Simulation summary

ordered W₀.₅Mo₀.₅SSe in Pm was studied in rev-vdW-DF2 (remark: doubtful), where its effective mass of electrons equals 0.72 m0.
The point defect I(Se) (site 2 of 3) in a sheet of ordered W₀.₅Mo₀.₅S₁.₂₅Se₀.₇₅ (doped with 16.7% iodine) was studied in HSEsol, where its calculated E_LUMO − E_HOMO equals 1.119 eV, its net μ_spin per cell equals 1 μB and its largest local spin magnetic moment μ_spin equals 0.779 μB.